Simulation summary

## transition state of the gas-phase protolysis MoO2(acac)2 + HI → MoO2(acac)I + Hacac, singlet path; Hacac: acetylacetone (enol), acac: acetylacetonate
ωB97X-D3(BJ) results
Mo-O distance (breaking bond): 1.96 Å
Mayer bond order of the breaking Mo–O bond: 0.66
H-I distance (breaking bond): 2.10 Å
Mayer bond order of the breaking H–I bond: 0.42
length of the forming Mo–I bond: 4.10 Å
Mayer bond order between the bond-forming Mo and I atoms: 0.10

## the first intermediate in the aqueous cleavage of the Mo-O bond of MoO2(OH)-OMoO2OH (a cluster model of MoO3) by H3PO4, no further explicit waters, etchant at 1 mol/L, a path on which the metal first binds the new group; at this point: with the bond whole and a new group other than water on the metal
B3LYP-D4/C-PCM results
Mo–O distance to the leaving group: 1.919 Å

## first transition state (TS1) along the pathway by which HF breaks the Mo–O bond of MoO2(OH)-OMoO2OH (a cluster representing MoO3) in water, no further explicit waters, etchant at 1 mol/L, a path on which the metal first binds the new group; at this point: Mo-F forms and H transfer
B3LYP-D4/C-PCM results
Mo–O distance to the leaving group: 1.989 Å
imaginary frequency (absolute value): 453 1/cm
length of the forming Mo–F bond: 2.235 Å
angle θ between the incipient bond and the bond to the leaving group (LG): 79 deg

## protonolysis reaction MoCl5 + CH3C(O)OH → Mo(CH3C(O)O)Cl4 + HCl in the gas phase
ωB97X-V results
new Mo–O bond length in the first product: 2.09 Å
Mayer's bond order for the new molybdenum-oxygen bond in the first-listed product: 1.25
first product's Hirshfeld charge on molybdenum: 0.71 e